SrLa₂Ir in R3̄m by r2SCAN → electrons outside the atoms per formula unit 0.07
SrYbSi4N7 in P63mc by r²SCAN and HSE06 → static dielectric constant 14.2
HfPd5Al4 in P4/mmm by r2SCAN → field gradient's asymmetry (Hf) 0.00
MgIn6Ga in P4/mmm by r2SCAN → energy above hull 65 meV/atom
RbPu₂O₆ in P1̄ by r2SCAN → volume 19.3 Å³/atom
SrMnFeP₂ in I4̄m2 by r²SCAN with spin–orbit coupling → orbital moments (spins along c, Sr) -0.003 μB, orbital moments (spins along c, Mn) 0.009 μB, orbital moments (spins along c, Fe) 0.044 μB, orbital moments (spins along a, Sr) -0.002 μB, orbital moments (spins along a, Mn) 0.011 μB
Eu₂BN₂Br in R3̄m by r²SCAN+U → Curie Weiss temperature 18 K
ScHfZrRh in P4mm by r2SCAN → mean Bader charge (Zr) -0.12 e
GePN₃ in P2₁ by r2SCAN → rms displacement at 298 K (N, a) 0.074 Å, rms displacement at 298 K (N, b) 0.070 Å, rms displacement at 298 K (N, c) 0.070 Å
TaMoIr₂ in I4/mmm, 193Ir Mössbauer spectroscopy by r2SCAN → quadrupole splitting (Ir) 0.55 mm/s, field gradient Vzz (Ir) 3.57 ×10²¹ V/m², field gradient's asymmetry (Ir) 0.00
Mn₂CoSn in Imm2, neutral Co vacancy (VCo), cobalt-rich environment by r2SCAN → formation energy 0.54 eV
Ti2Mn2Ir2GeSi in P-4m2 by r2SCAN → field gradient Vzz (Mn) -0.064 ×10²¹ V/m², field gradient's asymmetry (Mn) 0.47, quadrupole coupling size (Mn) 0.510 MHz, highest NQR line (Mn) 0.147 MHz, field gradient Vzz (Ir) -2.89 ×10²¹ V/m², field gradient's asymmetry (Ir) 0.74